Q: What does DFT (r2SCAN) give for FeCo3Ir4 in I4/mmm?
A: The plasma frequency is 5.81 eV, the √⟨v_F²⟩ is 4.21 ×10⁵ m/s, the ρ·λ is 6.93 ×10⁻¹⁶ Ω m², the minimum plasma energy ħω_p is 4.98 eV, the maximum Drude plasma frequency is 6.19 eV and the electrical resistivity times electron mean free path (ρ·λ) for transport along the best axis is 6.26 ×10⁻¹⁶ Ω m².

Q: What does DFT (r2SCAN) give for YSc3Ni4 in R-3m?
A: The compression modulus is 95 GPa.

Task: estimate the DFT (r2SCAN) result for MoMnGa in I4mm.
Answer: plasma frequency 3.01 eV, √⟨v_F²⟩ 3.00 ×10⁵ m/s, ρ·λ 17.5 ×10⁻¹⁶ Ω m², minimum plasma energy ħω_p 0.53 eV, maximum Drude plasma frequency 3.66 eV and electrical resistivity times electron mean free path (ρ·λ) for transport along the best axis 11.8 ×10⁻¹⁶ Ω m²

Q: What does DFT (r2SCAN) give for Ta6CoRu5 in C2/m?
A: The compression modulus is 257 GPa.

Task: estimate the DFT (r2SCAN) result for Cu2Au6Ge in C2/m.
Answer: plasma frequency 5.83 eV, √⟨v_F²⟩ 8.44 ×10⁵ m/s, ρ·λ 13.0 ×10⁻¹⁶ Ω m², minimum plasma energy ħω_p 5.38 eV, maximum Drude plasma frequency 6.11 eV and electrical resistivity times electron mean free path (ρ·λ) for transport along the best axis 11.9 ×10⁻¹⁶ Ω m²

Q: What does DFT (r2SCAN) give for YNi2Sn3 in I4/mmm?
A: The electron occupation of the 4d subshell per yttrium atom is 2.1, the DOS-weighted average of E − E_F over occupied Y 4d states is -2.39 eV, the electron occupation of the 3d subshell per nickel atom is 9.0, the DOS-weighted average of E − E_F over occupied Ni 3d states is -1.92 eV, the electron occupation of the 5s subshell per tin atom is 1.4 and the DOS-weighted average of E − E_F over occupied Sn 5s states is -7.86 eV.

Q: What does DFT (r2SCAN) give for Ba2PdGa7 in P-4m2?
A: The C_abs/V of a small sphere in water (400–700 nm) is 14 μm²/μm³ and the C_abs/V of a small sphere in water (700–1350 nm) is 5.5 μm²/μm³.

Task: estimate the DFT (r2SCAN) result for Ti3Mo2Pd in P4/mmm.
Answer: R(450 nm) 51 %, R(550 nm) 59 %, R(633 nm) 60 % and R(650 nm) 61 %

Q: What does DFT (r2SCAN) give for La3Ag3Au in Imm2?
A: The saturation magnetic polarisation J_s is 0.032 T and the spin polarisation P(E_F) is -16 %.

Task: estimate the DFT (r2SCAN) result for MnPt2Zn in I4/mmm.
Answer: d ln μ/d ln V of the magnetic moment μ 0.42 and bulk modulus of elasticity 186 GPa

Task: estimate the DFT (r2SCAN) result for Hf6AlP2 in P-62m.
Answer: cell volume per atom 18.6 Å^3/atom

Task: estimate the r2SCAN+rVV10 result for UHSBr in R3m.
Answer: shortest U–H bond length 2.21 Å, shortest U–S bond length 2.71 Å and shortest H–Br bond length 2.88 Å

Task: estimate the DFT (r2SCAN) result for Pd3Ge in Immm.
Answer: C_abs/V of a small sphere in water (400–700 nm) 24 μm²/μm³ and C_abs/V of a small sphere in water (700–1350 nm) 5.0 μm²/μm³

Task: estimate the hybrid DFT (HSE06) result for Cs2TlCrCl6 in Fm-3m.
Answer: computed E_g 3.21 eV

Q: What does DFT (r2SCAN) give for RuIrGaSi in F-43m?
A: The electron occupation of the 4p subshell per gallium atom is 2.1, the DOS-weighted average of E − E_F over occupied Ga 4p states is -5.86 eV, the electron occupation of the 3p subshell per silicon atom is 2.5 and the DOS-weighted average of E − E_F over occupied Si 3p states is -6.00 eV.

Task: estimate the DFT (r2SCAN) result for Th4Ge3N2 in C2/m.
Answer: electron occupation of the 6d subshell per thorium atom 2.2, DOS-weighted average of E − E_F over occupied Th 6d states -2.75 eV, electron occupation of the 5f subshell per thorium atom 0.5, DOS-weighted average of E − E_F over occupied Th 5f states -2.08 eV, electron occupation of the 4s subshell per germanium atom 1.4 and DOS-weighted average of E − E_F over occupied Ge 4s states -7.95 eV